Pd<sub>6</sub>AlSb<sub>2</sub> (space group P-62m); r²SCAN; Drude plasma frequency: 3.78 eV; Fermi velocity v<sub>F</sub> (rms): 7.24 ×10⁵ m/s; ρ<sub>0λ</sub> product: 26.3 ×10⁻¹⁶ Ω m²; smallest intraband plasma frequency: 3.74 eV; ω<sub>p</sub>,max: 3.80 eV; product of bulk resistivity and mean free path (ρ<sub>0λ</sub>) along the optimal axis: 24.8 ×10⁻¹⁶ Ω m²
CuInZrTe<sub>3</sub> (space group Pnma); r²SCAN+rVV10; Drude plasma frequency: 0.25 eV; Fermi velocity v<sub>F</sub> (rms): 1.85 ×10⁵ m/s; smallest intraband plasma frequency: 0.20 eV; ω<sub>p</sub>,max: 0.31 eV
PtZn2 (space group Cmcm); r²SCAN; Drude plasma frequency: 6.43 eV; Fermi velocity v<sub>F</sub> (rms): 10.3 ×10⁵ m/s; ρ<sub>0λ</sub> product: 12.5 ×10⁻¹⁶ Ω m²; smallest intraband plasma frequency: 5.67 eV; ω<sub>p</sub>,max: 7.34 eV; product of bulk resistivity and mean free path (ρ<sub>0λ</sub>) along the optimal axis: 9.80 ×10⁻¹⁶ Ω m²
LaMgPdSn<sub>2</sub> (space group I-4m2); r²SCAN; Drude plasma frequency: 3.57 eV; Fermi velocity v<sub>F</sub> (rms): 6.64 ×10⁵ m/s; ρ<sub>0λ</sub> product: 27.0 ×10⁻¹⁶ Ω m²; smallest intraband plasma frequency: 3.01 eV; ω<sub>p</sub>,max: 3.82 eV; product of bulk resistivity and mean free path (ρ<sub>0λ</sub>) along the optimal axis: 25.2 ×10⁻¹⁶ Ω m²
TaNb4C4 (space group I4/m); r²SCAN; Drude plasma frequency: 4.00 eV; Fermi velocity v<sub>F</sub> (rms): 4.70 ×10⁵ m/s; ρ<sub>0λ</sub> product: 15.4 ×10⁻¹⁶ Ω m²; smallest intraband plasma frequency: 3.82 eV; ω<sub>p</sub>,max: 4.34 eV; product of bulk resistivity and mean free path (ρ<sub>0λ</sub>) along the optimal axis: 13.0 ×10⁻¹⁶ Ω m²
YMo<sub>2</sub>Fe<sub>5</sub>Co<sub>5</sub> (space group P-1); r²SCAN; Drude plasma frequency: 2.47 eV; Fermi velocity v<sub>F</sub> (rms): 1.98 ×10⁵ m/s; ρ<sub>0λ</sub> product: 18.6 ×10⁻¹⁶ Ω m²; smallest intraband plasma frequency: 2.33 eV; ω<sub>p</sub>,max: 2.56 eV; product of bulk resistivity and mean free path (ρ<sub>0λ</sub>) along the optimal axis: 16.8 ×10⁻¹⁶ Ω m²
Ir<sub>2</sub>VAl (space group P4/mmm); r²SCAN; Drude plasma frequency: 4.85 eV; Fermi velocity v<sub>F</sub> (rms): 5.75 ×10⁵ m/s; ρ<sub>0λ</sub> product: 13.1 ×10⁻¹⁶ Ω m²; smallest intraband plasma frequency: 3.80 eV; ω<sub>p</sub>,max: 6.45 eV; product of bulk resistivity and mean free path (ρ<sub>0λ</sub>) along the optimal axis: 8.06 ×10⁻¹⁶ Ω m²
TiTaNb (space group Fmm2); r²SCAN; Drude plasma frequency: 5.25 eV; Fermi velocity v<sub>F</sub> (rms): 3.70 ×10⁵ m/s; ρ<sub>0λ</sub> product: 7.17 ×10⁻¹⁶ Ω m²; smallest intraband plasma frequency: 4.39 eV; ω<sub>p</sub>,max: 6.06 eV; product of bulk resistivity and mean free path (ρ<sub>0λ</sub>) along the optimal axis: 5.44 ×10⁻¹⁶ Ω m²
Ni<sub>8</sub>RhPt<sub>2</sub> (space group C2/m); r²SCAN; Drude plasma frequency: 4.93 eV; Fermi velocity v<sub>F</sub> (rms): 3.14 ×10⁵ m/s; ρ<sub>0λ</sub> product: 8.27 ×10⁻¹⁶ Ω m²; smallest intraband plasma frequency: 4.80 eV; ω<sub>p</sub>,max: 5.13 eV; product of bulk resistivity and mean free path (ρ<sub>0λ</sub>) along the optimal axis: 7.75 ×10⁻¹⁶ Ω m²
LaCuAl6 (space group P4/mmm); r²SCAN; Drude plasma frequency: 3.74 eV; Fermi velocity v<sub>F</sub> (rms): 6.42 ×10⁵ m/s; ρ<sub>0λ</sub> product: 24.8 ×10⁻¹⁶ Ω m²; smallest intraband plasma frequency: 3.16 eV; ω<sub>p</sub>,max: 3.99 eV; product of bulk resistivity and mean free path (ρ<sub>0λ</sub>) along the optimal axis: 22.5 ×10⁻¹⁶ Ω m²
YMgAu<sub>2</sub> (space group P4/mmm); r²SCAN; Drude plasma frequency: 6.44 eV; Fermi velocity v<sub>F</sub> (rms): 8.69 ×10⁵ m/s; ρ<sub>0λ</sub> product: 10.8 ×10⁻¹⁶ Ω m²; smallest intraband plasma frequency: 6.40 eV; ω<sub>p</sub>,max: 6.51 eV; product of bulk resistivity and mean free path (ρ<sub>0λ</sub>) along the optimal axis: 9.89 ×10⁻¹⁶ Ω m²
BaGdO3 (space group Imma); r²SCAN; Drude plasma frequency: 2.89 eV; Fermi velocity v<sub>F</sub> (rms): 4.40 ×10⁵ m/s; ρ<sub>0λ</sub> product: 27.3 ×10⁻¹⁶ Ω m²; smallest intraband plasma frequency: 2.73 eV; ω<sub>p</sub>,max: 3.01 eV; product of bulk resistivity and mean free path (ρ<sub>0λ</sub>) along the optimal axis: 25.9 ×10⁻¹⁶ Ω m²
Cr<sub>6</sub>Rh<sub>5</sub>Ir (space group Immm); r²SCAN; Drude plasma frequency: 4.66 eV; Fermi velocity v<sub>F</sub> (rms): 3.23 ×10⁵ m/s; ρ<sub>0λ</sub> product: 8.28 ×10⁻¹⁶ Ω m²; smallest intraband plasma frequency: 4.42 eV; ω<sub>p</sub>,max: 4.92 eV; product of bulk resistivity and mean free path (ρ<sub>0λ</sub>) along the optimal axis: 7.56 ×10⁻¹⁶ Ω m²
Ag<sub>5</sub>As (space group Cm); r²SCAN; Drude plasma frequency: 5.68 eV; Fermi velocity v<sub>F</sub> (rms): 9.38 ×10⁵ m/s; ρ<sub>0λ</sub> product: 15.0 ×10⁻¹⁶ Ω m²; smallest intraband plasma frequency: 4.68 eV; ω<sub>p</sub>,max: 6.14 eV; product of bulk resistivity and mean free path (ρ<sub>0λ</sub>) along the optimal axis: 12.7 ×10⁻¹⁶ Ω m²
BiSc<sub>2</sub>WO<sub>8</sub> (space group Cmmm); r²SCAN; Drude plasma frequency: 2.79 eV; Fermi velocity v<sub>F</sub> (rms): 5.22 ×10⁵ m/s; ρ<sub>0λ</sub> product: 35.0 ×10⁻¹⁶ Ω m²; smallest intraband plasma frequency: 0.15 eV; ω<sub>p</sub>,max: 3.56 eV; product of bulk resistivity and mean free path (ρ<sub>0λ</sub>) along the optimal axis: 23.2 ×10⁻¹⁶ Ω m²
Ni<sub>2</sub>Ge (dinickel germanide) (space group Pmmn); r²SCAN; Drude plasma frequency: 4.23 eV; Fermi velocity v<sub>F</sub> (rms): 4.83 ×10⁵ m/s; ρ<sub>0λ</sub> product: 13.8 ×10⁻¹⁶ Ω m²; smallest intraband plasma frequency: 3.09 eV; ω<sub>p</sub>,max: 4.93 eV; product of bulk resistivity and mean free path (ρ<sub>0λ</sub>) along the optimal axis: 11.1 ×10⁻¹⁶ Ω m²